Within HSE06 on r2SCAN geometries, an O atom (bonded to 3 In and 1 Ga; 2.47 Å from the defect) at interstitial H (charge +1; as a hydroxyl; nearest metals Ga at 2.3 Å, Zn at 2.4 Å, Zn at 2.6 Å, In at 2.8 Å and In at 2.8 Å) in amorphous InGaZnO4 (remark: such values missed their lab check; a learned potential made the glass; includes a lasting rearrangement of the glass) is found to have a ¹⁷O quadrupole coupling C_Q (eQV_zz/h) of 2.36 MHz.